First-principles data

subsurface H_i beneath Si/Ti-terminated Ti5Si3(0001), the most weakly bound atom of an adsorbed layer of 10.4 H atoms/nm² (5 per cell), with the others left on the surface, most stable site 2.15 to 4.3 Å deep | RPBE on rescaled rev-vdW-DF2 geometries (remark: the same calculation in rev-vdW-DF2 missed its lab check on pure metals) | energy with respect to surface-adsorbed H -0.35 eV
interstitial H in the subsurface of Si-terminated PtSi(011), axes b < a < c, the most weakly bound atom of an adsorbed layer of 10.1 H atoms/nm² (8 per cell), with the others left on the surface, most stable site 2.37 to 4.73 Å deep | RPBE on rescaled rev-vdW-DF2 geometries (remark: the same calculation in rev-vdW-DF2 missed its lab check on pure metals; reference state: metastable, as a structure with two adatoms bonded lies lower) | energy with respect to surface-adsorbed H 1.18 eV
interstitial H atom beneath the W(110) surface, the most weakly bound atom of an adsorbed layer of 10.5 H atoms/nm² (6 per cell), with the others left on the surface, most stable site up to 2.15 Å deep | rev-vdW-DF2 (remark: this method missed its lab check on pure metals) | energy with respect to surface-adsorbed H 1.34 eV
subsurface H (interstitial) at stepped Ru(10-15), the most weakly bound atom of an adsorbed layer of 9.9 H atoms/nm² (10 per cell), with the others left on the surface, most stable site 2.15 to 4.3 Å deep | rev-vdW-DF2 (remark: this method missed its lab check on pure metals) | energy with respect to surface-adsorbed H 0.77 eV